First-principles data

formula; space group; system; functional; remark; result; expt.
InGaAlN3; P3m1, no. 156; -; PBEsol; -; effective mass of electrons 0.13 m0; -
Sn2MnTe4; R-3m, no. 166; -; vdW-DF-cx; doubtful: it includes the strain energy of another functional's geometry; E_f -0.19 eV atom⁻¹; -
MoPt4; R-3m, no. 166; -; MACE-MPA-0 (machine-learned potential); -; "C44 48.78 GPa; polycrystalline Poisson's ratio ν (Hill average) 0.379; polycrystalline longitudinal sound velocity 4.277 km/s; speed of sound (shear waves, polycrystal) 1.888 km/s; elastic-constant Debye temperature T_D 253.9 K"; -
Cd2SnSSe2; P-3m1; -; mBEEF; -; V/N 23.7 Å³/atom; -
BaCF; C2/m, no. 12; +1.5% shear deformation between [100] and [010]; PBEsol; -; "strain energy E_s 0.372 meV/atom; shear component of the stress tensor 0.331 GPa"; -
CuPdCo2O4; P2/m; -; SevenNet-l3i5 (machine-learned potential); -; "G_VRH 33.83 GPa; polycrystalline Young's modulus (Hill) 92.61 GPa; polycrystalline Poisson's ratio ν (Hill average) 0.369; polycrystalline longitudinal sound velocity 5.040 km/s; speed of sound (shear waves, polycrystal) 2.297 km/s; elastic-constant Debye temperature T_D 342.6 K"; -
Ti4CuAl5; P4/mmm, no. 123; -; HSE06; -; DOS within ~0.2 eV of E_F 0.410 states/eV per atom; -
monoclinic Cu2GeS3; -; -; SevenNet-0 (machine-learned potential); -; V/N 18.8 Å³/atom; -
2H-Si; -; -; HSE06; -; effective mass of electrons 0.27 m0; Si (phase not stated): electron mass = 0.19 m_e (light electrons (smaller of two masses))
chalcopyrite AuInSe2; -; -; PBEsol; -; "crystallographic density D_x 7.193 g/cm3; average nearest-neighbor distance ⟨d_NN⟩ 2.589 angstrom; a-axis lattice constant 6.010 angstrom; unit-cell parameter c 12.01 angstrom; ⟨d_NN⟩ (Au site, 4-fold coordination) 2.576 angstrom"; -
Ag2CuIn; P3m1; at 16 GPa; WC; doubtful; "DOS within ~0.2 eV of E_F 0.238 states/eV per atom; average electron speed at the Fermi level 11.28 10⁵ m/s"; -
K2InBiI6; R3, no. 146; -; PET-MAD-S 1.6 (machine-learned potential); -; "C44 6.20 GPa; polycrystalline Poisson's ratio ν (Hill average) 0.363; polycrystalline longitudinal sound velocity 2.087 km/s; speed of sound (shear waves, polycrystal) 0.967 km/s; elastic-constant Debye temperature T_D 89.97 K"; -
Mo3VS2Se6; P3m1; -; HSE06; -; magnetic moment per atom 0.11 μB/atom; -
CIN; Pmmn; -; rVV10; -; K_0 14 GPa; -
Ga4BP5; R3m, no. 160; -; r²SCAN+SOC; -; E_f -0.36 eV atom⁻¹; -
Cs2LiRhF6; P-3m1, no. 164; -2% axial strain in the [11-20] direction; EV93; doubtful; effective mass of electrons 7.51 m0; -
Sb4S3Se3; -; sheet, +2% biaxial strain in its plane; PBEsol; doubtful; EA 4.75 eV; -
TiZr7; Immm, no. 71; -; PBEsol; -; V/N 21.5 Å³/atom; -
AsOF; P21; -; rVV10; -; V/N 16.6 Å³/atom; -
Sr2Ca2Sb2Se; I4/mmm, no. 139; -; SevenNet-0 (machine-learned potential); without LO-TO splitting; ω_max(Γ) 329 cm⁻¹; -
CeAu2Ga2; I4/mmm, no. 139; -; PBEsol+SOC; -; "DOS within ~0.2 eV of E_F 1.762 states/eV per atom; maximum atom-resolved spin moment 0.648 μB; maximum magnitude of the site-projected orbital moment 0.729 μB"; -
Fe3Pt; Pm-3n, no. 223; up-up-down spin configuration; BEEF-vdW; -; magnetic moment per atom 0.83 μB/atom; Fe3Pt (Cu3Au (L1_2) type, ordered, Pm-3m): saturation moment per atom = 2.2 μB (extrapolated to 0 K, magnetization)
AlB5N3P3; Amm2, no. 38; -; OFR2; doubtful; DOS within ~0.4 eV of E_F 0.186 states/eV per atom; -
Nb2Pt; P4/nmm, no. 129; -; r²SCAN+rVV10; -; DOS within ~0.2 eV of E_F 0.776 states/eV per atom; -